DFT results

Calculations on the (001) surface of Ca2NF (Fd-3m) (9.9 Å film) with N12 yield an ionization energy of 2.62 eV.